Computed values

O25Ta9V (space group I-4, No. 82) by HSE06 → calculated band gap 4.11 eV
AsCsGa2O9RbTa (space group P21, No. 4) by r2SCAN → calculated band gap 3.70 eV